Computed values

Task: estimate the DFT-r2SCAN result for VMn2Ru3 (space group P4/mmm, No. 123).
Answer: electronic density of states at the Fermi level N(E_F) 0.38 per eV per atom

Task: estimate the DFT-r2SCAN result for Sr2GaSn (space group Amm2, No. 38).
Answer: electronic density of states at the Fermi level N(E_F) 0.33 per eV per atom

Task: estimate the DFT-r2SCAN result for MgAg6 (space group R-3m).
Answer: electronic density of states at the Fermi level N(E_F) 0.29 per eV per atom

Q: What does DFT-r2SCAN give for Sc2IrPd3Ge4 (space group P-4m2, No. 115)?
A: The electronic density of states at the Fermi level N(E_F) is 0.49 per eV per atom.

Q: What does DFT-r2SCAN give for Pd13Bi3 (space group Amm2, No. 38)?
A: The electronic density of states at the Fermi level N(E_F) is 0.41 per eV per atom.

Q: What does DFT-r2SCAN give for Sc4Mg3Ga (space group P4/mmm, No. 123)?
A: The electronic density of states at the Fermi level N(E_F) is 0.71 per eV per atom.

Q: What does DFT-r2SCAN give for Y2Zn5Sn (space group Cmcm, No. 63)?
A: The electronic density of states at the Fermi level N(E_F) is 0.34 per eV per atom.

Task: estimate the DFT-r2SCAN result for Sc2Zn3Sn3 (space group Pmmm, No. 47).
Answer: electronic density of states at the Fermi level N(E_F) 0.40 per eV per atom

Q: What does DFT-r2SCAN give for Cu2AuGeS4 (space group I-42m, No. 121)?
A: The electronic density of states at the Fermi level N(E_F) is 0.69 per eV per atom.

Task: estimate the DFT-r2SCAN result for Nb8Ru (space group I4/mmm, No. 139).
Answer: electronic density of states at the Fermi level N(E_F) 0.91 per eV per atom

Task: estimate the DFT-r2SCAN result for Cu5ZnGa2 (space group P4/mmm).
Answer: electronic density of states at the Fermi level N(E_F) 0.23 per eV per atom

Q: What does DFT-r2SCAN give for Sc4HfAl5 (space group P4/mmm, No. 123)?
A: The electronic density of states at the Fermi level N(E_F) is 0.59 per eV per atom.